According to r2SCAN, Na<sub>4</sub>H<sub>4</sub>Cl<sub>5</sub>F<sub>3</sub> (No. 8) has a mixing energy relative to NaHF<sub>2</sub> and NaHCl<sub>2</sub> in the Pnnm structure of 23.79 meV atom⁻¹.